DFT results

At the vdW-DF3-opt2 level, orthorhombic Ag3Au3Ca2Ga4 [Imm2] shows an E_f of -0.37 eV per atom.

At the MACE-MPA-0 (machine-learned potential) level, trigonal Ag2Se2Sr [P-3m1] shows an E_f of -0.89 eV per atom.

According to PBEsol, cubic BaF2 [Fm-3m] (started as C2/m) has an E_f of -3.93 eV per atom. In experiments on it, the formation enthalpy is -1207.1 kJ/mol, or -4.1703 eV/atom (298 K).

At the r²SCAN level, hexagonal NiPd5 [P-62m] (remark: doubtful: two programs disagree under PBEsol) shows an E_f of 0.04 eV per atom.

At the SOGGA11 level, tetragonal ordered Sn0.8Ge0.2S [I4] (remark: doubtful: it includes the strain energy of another functional's geometry) shows an E_f of -0.24 eV per atom.

According to PBEsol, cubic AgLaZn2 [Fm-3m] has an E_f of -0.25 eV per atom.

At the LDA level, RbTaSe2 [P-6m2] shows an E_f of -0.97 eV per atom.

At the SevenNet-0 (machine-learned potential) level, Sr2CaCu [P4mm] shows an E_f of 0.01 eV per atom.

According to optB86b-vdW, HfTiZr6Pd4 [I4mm] (remark: doubtful: it includes the strain energy of another functional's geometry) has an E_f of -0.49 eV per atom.

At the SOGGA11 level, tetragonal AuCaCuSi2 [I-4m2] shows an E_f of -0.48 eV per atom.

At the r²SCAN level, tetragonal ordered HgGe0.5Si0.5Bi2 [I-4] shows an E_f of 0.23 eV per atom.

At the PBEsol+SOC level, Bi4As2Se3S [Cm] (remark: doubtful: it includes the strain energy of another functional's geometry) shows an E_f of -0.17 eV per atom.

According to vdW-DF2, monoclinic In4La3S12Y [Pm] (remark: doubtful: it includes the strain energy of another functional's geometry) has an E_f of -1.50 eV per atom.

At the PBEsol level, tetragonal Ag2CuNiTi2Zn2 [P-4m2] shows an E_f of -0.11 eV per atom.

At the vdW-DF3-opt1 level, tetragonal AsBaGeRu2 [I4mm] shows an E_f of -0.57 eV per atom.

According to HSE06, orthorhombic AuC2Ca [Amm2] has an E_f of 0.27 eV per atom.